First-principles data

Within r²SCAN, a neutral missing Ba atom (v_Ba) (4-fold site) in Ba₅BiAs₂ (barium bismuth arsenide) (space group I4/mcm, #140) (32-atom supercell, elemental reference states) is found to have a defect formation energy of 0.84 eV.
A neutral Sb-on-Rh antisite defect (Sb_Rh) (site 2 of 3) in Sr₂Rh₄Sn₃Sb (strontium rhodium tin antimonide) (space group P-4m2, #115) (30-atom supercell, elemental reference states) was studied in HSE (remark: doubtful: it includes the strain energy of another functional's geometry), where its defect formation energy equals 1.47 eV.
A neutral Cu-on-Ti antisite defect (Cu_Ti) in TiPtAuCu intermetallic (space group I-4m2, #119) (32-atom supercell, elemental reference states) was studied in r²SCAN, where its defect formation energy equals 1.19 eV.
A neutral Si-on-Rh antisite in Ti2RhSi2 (space group P4/mbm) (30-atom cell, from the pure elements) was studied in PET-OMat-S (machine-learned potential), where its defect formation energy equals 2.58 eV.
Within OFR2, neutral interstitial Nb (Nbᵢ) in TaNbN (tantalum niobium nitride) (space group P-3m1, #164) (24-atom supercell, elemental reference states) (remark: doubtful: it includes the strain energy of another functional's geometry) is found to have a defect formation energy of 8.62 eV.
Within GGA-PBEsol, a neutral missing Sc atom (v_Sc) (next to 2 C and 1 N) in Sc₄CNSe₂ (space group P2/m, #10) (32-atom supercell, elemental reference states) is found to have a defect formation energy of 4.57 eV.
Within PET-MAD-S 1.6 (machine-learned potential), a neutral Ga-on-Zn antisite (4-fold site) in Ba2PdZn3Ga4 (space group P-4m2) (30-atom cell, from the pure elements) is found to have a defect formation energy of -0.31 eV.
A neutral Cl vacancy (site 1 of 2) in Na2SrSnCl6 (space group R3) (30-atom cell, from the pure elements) was studied in r²SCAN, where its defect formation energy equals 3.82 eV.
A neutral missing O atom (v_O) in Ba₃SbO₆ (space group R-3, #148) (30-atom supercell, elemental reference states) was studied in HSE (remark: doubtful: it includes the strain energy of another functional's geometry), where its defect formation energy equals -2.50 eV.
Neutral Li at an interstitial site (Liᵢ) in Sr₂Zn₂Sb₂O (space group P6₃/mmc, #194) (42-atom supercell, elemental reference states) was studied in r2SCAN+D3(BJ), where its defect formation energy equals 0.10 eV.
A neutral missing Zr atom (v_Zr) in Mg₃Zr₂Ga₃ intermetallic (space group Pmmm, #47) (32-atom supercell, elemental reference states) was studied in rSCAN (remark: doubtful: it includes the strain energy of another functional's geometry), where its defect formation energy equals 2.16 eV.
Within r2SCAN+D3(BJ)-ATM+SOC, a neutral missing Cu atom (v_Cu) in Pt₄PdCu₄ intermetallic (space group I4/mmm, #139) (27-atom supercell, elemental reference states) is found to have a defect formation energy of 1.40 eV.
Within r2SCAN+D3(BJ)-ATM, a neutral missing Cu atom (v_Cu) (site 2 of 4) in Cu₉Zn₂Ge (copper zinc germanide) (space group P4/mmm, #123) (48-atom supercell, elemental reference states) (remark: doubtful: the cell may not be fully relaxed) is found to have a defect formation energy of 0.99 eV.
Within SCAN, a neutral Pd-on-Ir antisite in Ti3Ir2Pd (space group P4/mmm) (24-atom cell, from the pure elements) (remark: doubtful: it includes the strain energy of another functional's geometry) is found to have a defect formation energy of 0.97 eV.
A neutral missing Al atom (v_Al) (next to 5 Al and 7 Ti) in Ti₄NbAl₅ intermetallic (space group Cm, #8) (30-atom supercell, elemental reference states) was studied in r2SCAN+D3(BJ)-ATM, where its defect formation energy equals 2.86 eV.
Within HSE, neutral interstitial Ag (Agᵢ) in Au₃Ag₂ intermetallic (space group I4/mmm, #139) (in the silver-rich limit, using a cell of 25 atoms) (remark: doubtful: it includes the strain energy of another functional's geometry) is found to have a defect formation energy of 3.86 eV.
A neutral missing Cu atom (v_Cu) in Ag₃Cu₂ intermetallic (space group R-3m, #166) (in the silver-rich limit, using a cell of 35 atoms) was studied in r2SCAN+rVV10, where its defect formation energy equals 1.23 eV.
Within vdW-DF2, neutral antisite Ir on the Bi sublattice in IrAgBi₂O₈ (space group P2/m, No. 10) (24-atom cell, chemical potentials of the pure elements) is found to have a defect formation energy of 0.76 eV.
A neutral Sb-on-Hf antisite defect (Sb_Hf) in HfSb₂ (hafnium antimonide) (space group P4/nmm, #129) (in the antimony-rich limit, using a cell of 24 atoms) was studied in HSE (remark: doubtful: it includes the strain energy of another functional's geometry), where its defect formation energy equals 1.20 eV.
Within vdW-DF3-opt1, a neutral Ge vacancy (site 2 of 5) in Ge5Si7 (space group Pm) (24-atom cell, Si-rich) (remark: doubtful: it includes the strain energy of another functional's geometry) is found to have a defect formation energy of 2.52 eV.
A neutral missing Al atom (v_Al) (next to 6 Al, 3 Co and 3 Ni) in Co₂NiAl₃ intermetallic (space group P3m1, #156) (54-atom supercell, elemental reference states) was studied in MACE-MPA-0 (machine-learned potential), where its defect formation energy equals 1.80 eV.
Within vdW-DF-cx, a neutral missing Cu atom (v_Cu) in LaCuAuGe₂ (lanthanum copper gold germanide) (space group I-4m2, #119) (25-atom supercell, elemental reference states) (remark: doubtful: it includes the strain energy of another functional's geometry) is found to have a defect formation energy of 0.74 eV.
A neutral Si-on-Co antisite defect (Si_Co) in HfCoSi (hafnium cobalt silicide) (space group P4/nmm, #129) (24-atom supercell, elemental reference states) was studied in GGA-PBEsol, where its defect formation energy equals 0.71 eV.
Within GGA-PBEsol, a neutral Ti-on-Mo antisite defect (Ti_Mo) in Ti₃MoC₄ (titanium molybdenum carbide) (space group R-3m, #166) (32-atom supercell, elemental reference states) is found to have a defect formation energy of -1.91 eV.
A neutral As-on-Al antisite defect (As_Al) (4-fold site) in In₃AlN₂As₂ (space group Pm, #6) (32-atom supercell, elemental reference states) was studied in GGA-PBEsol, where its defect formation energy equals 1.90 eV.
A neutral missing Se atom (v_Se) (site 1 of 4) in Ta₃ReSe₈ (tantalum rhenium selenide) (space group Imm2, #44) (24-atom supercell, elemental reference states) was studied in PET-OMat-S (machine-learned potential) (remark: doubtful: it includes the strain energy of another functional's geometry), where its defect formation energy equals 2.81 eV.
Within r²SCAN, a neutral Ta vacancy in BaCaTa2O6 (space group P4/mmm) (40-atom cell, from the pure elements) is found to have a defect formation energy of -0.85 eV.
A neutral missing N atom (v_N) (site 4 of 6) in Zr₂Ti₃NbN₆ (zirconium titanium niobium nitride) (space group Pmm2, #25) (48-atom supercell, elemental reference states) was studied in HSE (remark: doubtful: it includes the strain energy of another functional's geometry), where its defect formation energy equals 2.44 eV.
Within r²SCAN, a neutral Pd vacancy in Ti2PdN (space group R-3m) (28-atom cell, from the pure elements) is found to have a defect formation energy of 2.79 eV.
A neutral missing Pt atom (v_Pt) (site 2 of 4) in Hf₂Pt₉Sb (hafnium platinum antimonide) (space group P4/mmm, #123) (24-atom supercell, elemental reference states) was studied in LDA (remark: doubtful: it includes the strain energy of another functional's geometry), where its defect formation energy equals 2.60 eV.
A neutral missing S atom (v_S) (next to 1 Cd and 3 Zn) in CdZn₂S₂Te (space group P3m1, #156) (24-atom supercell, elemental reference states) was studied in LDA (remark: doubtful: it includes the strain energy of another functional's geometry), where its defect formation energy equals 3.40 eV.
Within r²SCAN, a neutral missing Hg atom (v_Hg) (site 4 of 4) in MgHg₄Zn₃S₈ (magnesium mercury zinc sulfide) (space group P3m1, #156) (48-atom supercell, elemental reference states) is found to have a defect formation energy of 2.65 eV.